{"compound": "ordered Hf₀.₅Zr₀.₅O₂", "space_group": "Pc", "system": "Al_Hf–La_Hf pair, ferroelectric orthorhombic phase with alternating (001) planes of Hf and Zr, q = -2", "method": "r²SCAN", "Bader charge of one Zr atom 4.9 Å from the defect center [e]": 2.66}
{"compound": "zircon (O₄SiZr)", "system": "N_O–N_O pair, charge 0, atom: Zr with 2 N at 2.07 to 2.24 Å and 6 O at 2.10 to 2.41 Å, 2.1 Å from the defect", "method": "r²SCAN", "Zr Bader charge q (ground state) [e]": 2.61, "defect-induced change in the Bader charge on zirconium [e]": -0.14}
{"compound": "single interstitial Zr atom in a-Ta₃₉Al₁₄N₄₇", "system": "relaxed from the largest voids, site-averaged", "method": "r²SCAN", "remark": "a learned potential made the glass", "Bader charge of Zr at its equilibrium site [e]": 1.93, "Bader volume of Zr at its equilibrium site [Å³]": 12.2, "magnetic moment of Zr at rest [μ_B]": 0, "nearest-neighbor distance of Zr in the relaxed structure [Å]": 2.14}
{"compound": "an extra Zr atom in amorphous Ru50Zr50", "system": "relaxed from the largest voids, mean over sites", "method": "r²SCAN", "remark": "a learned potential made the glass", "Bader charge of Zr at its equilibrium site [e]": 1.16, "Bader volume of Zr at its equilibrium site [Å³]": 15.7, "magnetic moment of Zr at rest [μ_B]": 0, "nearest-neighbor distance of Zr in the relaxed structure [Å]": 2.58}
{"compound": "hydroxylated monoclinic ZrO2(001), with 7.5 bridging OH per nm²", "system": "Zr atom (in C9H24N3Zr; bonded to 3 N, and to 3 O of the surface) of the adsorbed product of the step O-H* + Zr(NEtMe)4 → O-Zr(NEtMe)3* + HNEtMe, coverage 0.93 per nm²", "method": "r2SCAN on r2SCAN+rVV10 geometries", "remark": "the product may have lower forms", "ground-state QTAIM charge of Zr [e]": 2.50, "Q_Bader of Zr (final state, incl. core-hole charge) [e]": 2.45, "gain in QTAIM electron population of the adsorbate due to the core hole (exaggerates the charge transfer)": 0.31}
{"compound": "MoP", "space_group": "P6̄m2", "system": "vacancy-assisted Zr migration, substitutional on the Mo site, paired with V_Mo", "method": "r²SCAN", "remark": "a structure wasn't relaxed in its final electronic state", "QTAIM (Bader) net atomic charge of Zr at the saddle point [e]": 1.60, "magnetic moment of Zr at the transition state [μ_B]": 0.03, "transition-state relaxation volume [Å³]": 11.8, "shortest Zr-P interatomic distance at the saddle point [Å]": 2.52, "shortest Zr-Mo interatomic distance at the saddle point [Å]": 3.20}